crystal & symmetry & case & functional & remark & result & experimental value \\
\hline
Hg2O & Pn-3m & - & vdW-DF-C09 & doubtful & density of states within about 0.2 eV of the Fermi level 0.307 states/eV per atom & - \\
CoNi$_{2}$Ru & Cc & uniaxially strained by +2.4% along [100] & DFT-PBE & - & density of states within about 0.2 eV of the Fermi level 1.444 states/eV per atom; spin polarisation near the Fermi level -32.85 %; largest spin moment on one atom 1.641 μB; energy relative to the unstrained cell 5.217 meV/atom; uniaxial stress, positive in tension 5.954 GPa & - \\
S$_{8}$Sn$_{3}$V & - & sheet & rSCAN & doubtful: a missing or small moment may come from starting with too little spin, or none & density of states within about 0.2 eV of the Fermi level 0.495 states/eV per atom & - \\
CoCuP & P$\bar{6}$2m & - & DFT-PBE & - & density of states within about 0.2 eV of the Fermi level 0.741 states/eV per atom & - \\
MoReS4 & - & sheet & revPBE & - & density of states within about 0.2 eV of the Fermi level 0.542 states/eV per atom & - \\
HfZr2Ni3Al3 & Amm2 & +1.5% biaxial strain in the (001) plane & DFT-PBE & - & density of states within about 0.2 eV of the Fermi level 0.527 states/eV per atom; energy relative to the unstrained cell 4.625 meV/atom; mean in-plane stress, positive in tension 3.128 GPa & - \\
TiVW & Imma & in the ZrVW lattice & DFT-PBEsol & - & density of states within about 0.2 eV of the Fermi level 1.568 states/eV per atom & - \\
antiperovskite La3InN & Pm-3m & -2% biaxial strain in the (001) plane & DFT-PBEsol & - & density of states within about 0.2 eV of the Fermi level 0.511 states/eV per atom; energy relative to the unstrained cell 11.24 meV/atom; mean in-plane stress, positive in tension -3.537 GPa & - \\
FeNi$_{3}$ & R$\bar{3}$m & - & DFT-r2SCAN & - & density of states within about 0.2 eV of the Fermi level 0.921 states/eV per atom; mean Fermi velocity 3.501 10⁵ m/s; spin polarisation near the Fermi level -69.71 %; largest spin moment on one atom 2.797 μB & FeNi3 (Cu3Au type, Pm-3m): ordered moment = 2.97 μB (for Fe, ordered, neutron diffraction) \\
WGe$_{2}$ (tungsten digermanide) & I4/mmm & - & DFT-PBE & - & density of states within about 0.2 eV of the Fermi level 0.302 states/eV per atom; mean Fermi velocity 4.564 10⁵ m/s & - \\
Ru2NiAl3 & Cmmm & - & DFT-PBEsol & doubtful: the average over energy may be far from the value at the Fermi level itself, and can even change the other way & density of states within about 0.2 eV of the Fermi level 0.255 states/eV per atom & - \\
D022 niobium trialuminide & I4/mmm & biaxially strained by +2.25% in the (001) plane & MS2 & - & density of states within about 0.2 eV of the Fermi level 0.125 states/eV per atom; energy relative to the unstrained cell 15.96 meV/atom; mean in-plane stress, positive in tension 6.856 GPa & - \\
Co4MgGe & P-6m2 & at 5 GPa & DFT (LDA) & - & density of states within about 0.2 eV of the Fermi level 1.629 states/eV per atom; spin polarisation near the Fermi level -58.66 %; largest spin moment on one atom 1.143 μB & - \\
NbSi$_{4}$V$_{3}$ & Pmmm & - & DFT (LDA) & - & density of states within about 0.2 eV of the Fermi level 0.697 states/eV per atom & - \\
TaPtGe & P4/nmm & at 6 GPa & DFT-r2SCAN & - & density of states within about 0.2 eV of the Fermi level 0.631 states/eV per atom & - \\
NbPtTe4 & P2/m & - & DFT-PBE & - & density of states within about 0.2 eV of the Fermi level 0.647 states/eV per atom & - \\
Mn$_{3}$NiZn$_{4}$ & Cmmm & - & DFT-PBEsol & - & density of states within about 0.2 eV of the Fermi level 0.687 states/eV per atom; spin polarisation near the Fermi level -46.17 %; largest spin moment on one atom 2.945 μB & - \\
AuLi$_{2}$P & P6$_{3}$/mmc & biaxially strained by +1.2% in the (0001) plane & DFT (LDA) & - & density of states within about 0.2 eV of the Fermi level 0.075 states/eV per atom & - \\
ZrNbMo2Si4 & Pmmm & - & DFT-PBEsol & - & density of states within about 0.2 eV of the Fermi level 0.569 states/eV per atom & - \\
P$_{2}$RuZn & R3m & biaxially strained by +1.6% in the (0001) plane & DFT-PBEsol & - & density of states within about 0.2 eV of the Fermi level 0.778 states/eV per atom; mean Fermi velocity 3.444 10⁵ m/s; energy relative to the unstrained cell 4.799 meV/atom; mean in-plane stress, positive in tension 2.477 GPa & - \\
ScBi2TiO6 & R3 & -1.5% biaxial strain in the (0001) plane & DFT-PBE & doubtful & density of states within about 0.2 eV of the Fermi level 0.336 states/eV per atom & - \\
CoNiB & Fmmm & - & WC & - & density of states within about 0.2 eV of the Fermi level 0.872 states/eV per atom; largest spin moment on one atom 0.000 μB & - \\
RhCu & Pm-3m & at 12 GPa & DFT-PBE & - & density of states within about 0.2 eV of the Fermi level 1.965 states/eV per atom; mean Fermi velocity 2.714 10⁵ m/s; enthalpy relative to the Cmmm structure -4.190 meV/atom & - \\
CGeSiSn & Pmn2$_{1}$ & uniaxially strained by -3% along [100] & rSCAN & - & density of states within about 0.2 eV of the Fermi level 0.280 states/eV per atom & - \\
AsCd$_{2}$F & P$\bar{6}$m2 & - & AM05 & - & density of states within about 0.2 eV of the Fermi level 0.107 states/eV per atom & - \\
C$_{5}$Ti$_{2}$V$_{2}$W & R3m & - & PW91 & - & density of states within about 0.2 eV of the Fermi level 0.343 states/eV per atom & - \\
InNbS$_{4}$ & P$\bar{6}$m2 & - & r2SCAN+rVV10 & - & density of states within about 0.2 eV of the Fermi level 0.921 states/eV per atom & - \\
Ga$_{2}$Pb$_{2}$Te$_{5}$ & Cm & - & r2SCAN+rVV10 & - & density of states within about 0.2 eV of the Fermi level 0.117 states/eV per atom & - \\
Ba$_{2}$BiNbO$_{6}$ & P4/mmm & under an applied pressure of 3 GPa & DFT-PBE & - & density of states within about 0.2 eV of the Fermi level 0.124 states/eV per atom & - \\
CuAuNiGa & F-43m & - & SCAN & - & density of states within about 0.2 eV of the Fermi level 0.446 states/eV per atom; mean Fermi velocity 7.825 10⁵ m/s & - \\
MoReS$_{2}$Se$_{2}$ & P$\bar{6}$m2 & uniaxially strained by +0.75% along [11$\bar{2}$0] & optB88-vdW & - & density of states within about 0.2 eV of the Fermi level 0.518 states/eV per atom; energy relative to the unstrained cell 0.662 meV/atom; uniaxial stress, positive in tension 0.991 GPa & - \\
Os$_{2}$ReSi$_{2}$Y & Cmmm & under an applied pressure of 3 GPa & DFT-PBE & - & density of states within about 0.2 eV of the Fermi level 0.704 states/eV per atom & - \\